Calculated properties

At the r2SCAN level, Fe₁₄GaZn (Cmmm) shows a resistivity times mean free path along worst axis of 13.7 ×10⁻¹⁶ Ω m² and a spin polarisation of current of 67 %. At the r2SCAN level, FeMn₂Pt₅ (Cmmm) shows a resistivity times mean free path along worst axis of 19.7 ×10⁻¹⁶ Ω m² and a spin polarisation of current of 23 %. According to r2SCAN, PtRh₂Zn₄ (I4/mmm) has a resistivity times mean free path along worst axis of 26.2 ×10⁻¹⁶ Ω m². According to r2SCAN, Ga₄NiPdY₂ (Amm2) has a resistivity times mean free path along worst axis of 23.2 ×10⁻¹⁶ Ω m². According to r2SCAN, Al₄MgZn (Cmc2₁) has a resistivity times mean free path along worst axis of 8.42 ×10⁻¹⁶ Ω m². At the r2SCAN level, Ir₂NiZr (P4/mmm) shows a resistivity times mean free path along worst axis of 11.7 ×10⁻¹⁶ Ω m². According to r2SCAN, Cu₃Ni (Pmmm) has a resistivity times mean free path along worst axis of 9.00 ×10⁻¹⁶ Ω m². At the r2SCAN level, Au₄La₃Rh₂ (C2/m) shows a resistivity times mean free path along worst axis of 32.0 ×10⁻¹⁶ Ω m². At the r2SCAN level, AsCaCo₂N (Cmcm) shows a resistivity times mean free path along worst axis of 33.1 ×10⁻¹⁶ Ω m². According to r2SCAN+rVV10, CaRhSrZn (R3m) has a resistivity times mean free path along worst axis of 17.7 ×10⁻¹⁶ Ω m². At the r2SCAN level, GaPt₅Sc₂ (Pbam) shows a resistivity times mean free path along worst axis of 21.4 ×10⁻¹⁶ Ω m². According to r2SCAN, AlAu₄Ba₂Sn₃ (P4̄m2) has a resistivity times mean free path along worst axis of 25.5 ×10⁻¹⁶ Ω m².